Crystal	Case	Theory	Remark	Result
gaseous MoCp(NH2)2	name: diamido(cyclopentadienyl)molybdenum	ωB97X-D3(BJ)	a ground state's spin is unsure	Hirshfeld charge of the molybdenum atom 0.53 e; sum of Hirshfeld atomic charges over the C5H5 ligand -0.08 e; q_Hirshfeld per amido ligand -0.22 e; Hirshfeld ρs(Mo) 2.43; Cp spin population (Hirshfeld) 0.23; integrated Hirshfeld spin density on each amido ligand 0.17
gaseous MoF3(NH2)⁺	doublet, cation of: amidotrifluoromolybdenum	ωB97X-D3(BJ)	-	Hirshfeld charge of the molybdenum atom 1.22 e; q_Hirshfeld per F atom -0.14 e; Hirshfeld fragment charge of the amide (NH2) ligand 0.18 e; Hirshfeld ρs(Mo) 0.83; minimum F atomic spin population (Hirshfeld) 0.03; highest F Hirshfeld spin population 0.09
gaseous MoCp2Me⁻	singlet, anion of: bis(cyclopentadienyl)(methyl)molybdenum	ωB97X-D3(BJ)	-	Hirshfeld charge of the molybdenum atom 0.35 e; net Hirshfeld charge per cyclopentadienyl (Cp) ligand -0.51 e; Hirshfeld charge on the CH₃ ligand -0.34 e
gaseous Mo(PMe3)2	name: bis(trimethylphosphine)molybdenum	ωB97X-D3(BJ)	-	Hirshfeld charge of the molybdenum atom -0.33 e; Hirshfeld charge on each trimethylphosphine ligand 0.17 e; Hirshfeld ρs(Mo) 3.63; Hirshfeld spin population on each trimethylphosphine ligand 0.18
gaseous MoH6	name: molybdenum hexahydride	ωB97X-D3(BJ)	-	Hirshfeld charge of the molybdenum atom 0.52 e; lowest H Hirshfeld atomic charge -0.11 e; most positive hydrogen Hirshfeld atomic charge -0.06 e
gaseous MoCl2⁻	sextet, anion of: molybdenum dichloride	ωB97X-D3(BJ)	-	Hirshfeld charge of the molybdenum atom 0.01 e; q_Hirshfeld per Cl atom -0.51 e; Hirshfeld ρs(Mo) 4.70; Hirshfeld spin population ρ_spin of each Cl 0.15
gaseous Mo(O)Et⁺	singlet, rearranged, cation of: ethyloxomolybdenum	ωB97X-D3(BJ)	a ground state's spin is unsure	Hirshfeld charge of the molybdenum atom 1.00 e; Hirshfeld charge of the oxygen atom -0.20 e
gaseous MoMeF	name: fluoro(methyl)molybdenum	ωB97X-D3(BJ)	-	Hirshfeld charge of the molybdenum atom 0.51 e; Hirshfeld charge on the CH₃ ligand -0.20 e; Hirshfeld charge of the fluorine atom -0.32 e; Hirshfeld ρs(Mo) 3.80; Hirshfeld spin on the Me ligand 0.10; Hirshfeld ρs(F) 0.10
gaseous MoO2S	name: dioxosulfidomolybdenum	ωB97X-D3(BJ)	-	Hirshfeld charge of the molybdenum atom 0.96 e; q_Hirshfeld per O atom -0.34 e; Hirshfeld charge of the sulfur atom -0.27 e
gaseous MoCl2⁺	quartet, cation of: molybdenum dichloride	ωB97X-D3(BJ)	-	Hirshfeld charge of the molybdenum atom 0.93 e; q_Hirshfeld per Cl atom 0.04 e; Hirshfeld ρs(Mo) 2.87; Hirshfeld spin population ρ_spin of each Cl 0.07
gaseous Mo(O)Et⁻	triplet, anion of: ethyloxomolybdenum	ωB97X-D3(BJ)	a ground state's spin is unsure	Hirshfeld charge of the molybdenum atom -0.11 e; Hirshfeld charge of the oxygen atom -0.49 e; Hirshfeld charge on the ethyl group -0.40 e; Hirshfeld ρs(Mo) 1.98; Hirshfeld ρs(O) -0.02; Hirshfeld spin population of the C2H5 ligand 0.04
gaseous Mo(EtCp)(CO)(NO)	name: carbonyl(ethylcyclopentadienyl)(nitrosyl)molybdenum	ωB97X-D3(BJ)	-	Hirshfeld charge of the molybdenum atom 0.43 e; net Hirshfeld charge on the ethylcyclopentadienyl (EtCp) ligand -0.03 e; total Hirshfeld charge of the carbon monoxide ligand -0.14 e; Hirshfeld charge on the nitrosyl ligand -0.26 e
gaseous Mo(NCMe)⁻	sextet, anion of: (acetonitrile)molybdenum	ωB97X-D3(BJ)	a ground state's spin is unsure	Hirshfeld charge of the molybdenum atom -0.36 e; Hirshfeld charge on the acetonitrile ligand -0.64 e; Hirshfeld ρs(Mo) 4.88; Hirshfeld spin population on the acetonitrile ligand 0.12
gaseous Mo(NtBu)2(OH)	name: bis(tert-butylimido)(hydroxo)molybdenum	ωB97X-D3(BJ)	-	Hirshfeld charge of the molybdenum atom 0.69 e; Hirshfeld charge on each tert-butylimido ligand -0.23 e; net Hirshfeld charge of the hydroxide ligand -0.23 e; Hirshfeld ρs(Mo) 1.00; Hirshfeld spin population on each tert-butylimido ligand -0.01; Hirshfeld fragment spin population ρ_spin of the hydroxo ligand 0.02
gaseous MoCl5(SMe2)	name: pentachloro(dimethyl sulfide)molybdenum	ωB97X-D3(BJ)	-	Hirshfeld charge of the molybdenum atom 0.61 e; lowest Cl Hirshfeld atomic charge -0.21 e; most positive chlorine Hirshfeld atomic charge -0.14 e; Hirshfeld charge on the dimethyl sulfide ligand 0.25 e; Hirshfeld ρs(Mo) 0.78; minimum Cl atomic spin population (Hirshfeld) -0.02
gaseous MoCl2(OH)⁺	triplet, cation of: dichloro(hydroxo)molybdenum	ωB97X-D3(BJ)	-	Hirshfeld charge of the molybdenum atom 0.94 e; q_Hirshfeld per Cl atom 0.01 e; net Hirshfeld charge of the hydroxide ligand 0.05 e; Hirshfeld ρs(Mo) 1.79; Hirshfeld spin population ρ_spin of each Cl 0.10; Hirshfeld fragment spin population ρ_spin of the hydroxo ligand -0.01
gaseous MoCpH⁻	sextet, anion of: (cyclopentadienyl)hydridomolybdenum	ωB97X-D3(BJ)	-	Hirshfeld charge of the molybdenum atom -0.16 e; sum of Hirshfeld atomic charges over the C5H5 ligand -0.56 e; partial charge (Hirshfeld) of the lone H on central Mo -0.28 e; Hirshfeld ρs(Mo) 4.52; Cp spin population (Hirshfeld) 0.43; Hirshfeld spin density on the terminal H of the central Mo atom 0.06
gaseous MoCl3(PMe3)⁺	triplet, cation of: trichloro(trimethylphosphine)molybdenum	ωB97X-D3(BJ)	-	Hirshfeld charge of the molybdenum atom 0.61 e; q_Hirshfeld per Cl atom -0.07 e; Hirshfeld charge on the trimethylphosphine ligand 0.60 e; Hirshfeld ρs(Mo) 1.57; Hirshfeld spin population ρ_spin of each Cl 0.12; Hirshfeld spin population on the PMe3 ligand 0.07
gaseous MoO2(Me-amd)2⁻	doublet, rearranged, anion of: bis(N,N'-dimethylacetamidinato)dioxomolybdenum	ωB97X-D3(BJ)	-	Hirshfeld charge of the molybdenum atom 0.77 e; lowest O Hirshfeld atomic charge -0.49 e; most positive oxygen Hirshfeld atomic charge -0.48 e; Hirshfeld ρs(Mo) 0.71; minimum O atomic spin population (Hirshfeld) 0.01; highest O Hirshfeld spin population 0.14
gaseous MoO2Br⁻	triplet, anion of: bromodioxomolybdenum	ωB97X-D3(BJ)	a ground state's spin is unsure	Hirshfeld charge of the molybdenum atom 0.47 e; q_Hirshfeld per O atom -0.52 e; Hirshfeld charge of the bromine atom -0.42 e; Hirshfeld ρs(Mo) 1.79; Hirshfeld spin population ρ_spin of each O 0.05; Hirshfeld ρs(Br) 0.10
gaseous MoO(NH2)2⁺	doublet, cation of: diamidooxomolybdenum	ωB97X-D3(BJ)	-	Hirshfeld charge of the molybdenum atom 1.04 e; Hirshfeld charge of the oxygen atom -0.23 e; q_Hirshfeld per amido ligand 0.10 e; Hirshfeld ρs(Mo) 1.01; Hirshfeld ρs(O) -0.01; integrated Hirshfeld spin density on each amido ligand 0.00
gaseous MoCp(NH2)	name: amido(cyclopentadienyl)molybdenum	ωB97X-D3(BJ)	-	Hirshfeld charge of the molybdenum atom 0.41 e; sum of Hirshfeld atomic charges over the C5H5 ligand -0.20 e; Hirshfeld fragment charge of the amide (NH2) ligand -0.21 e; Hirshfeld ρs(Mo) 1.76; Cp spin population (Hirshfeld) 0.19; amido ligand spin population (Hirshfeld) 0.05
gaseous MoCp2Cl2	name: dichlorobis(cyclopentadienyl)molybdenum	ωB97X-D3(BJ)	-	Hirshfeld charge of the molybdenum atom 0.50 e; net Hirshfeld charge per cyclopentadienyl (Cp) ligand 0.08 e; q_Hirshfeld per Cl atom -0.33 e
gaseous MoO2ClBr⁺	doublet, cation of: bromochlorodioxomolybdenum	ωB97X-D3(BJ)	-	Hirshfeld charge of the molybdenum atom 0.97 e; lowest O Hirshfeld atomic charge -0.21 e; most positive oxygen Hirshfeld atomic charge -0.20 e; Hirshfeld charge of the chlorine atom -0.02 e; Hirshfeld charge of the bromine atom 0.47 e; Hirshfeld ρs(Mo) -0.02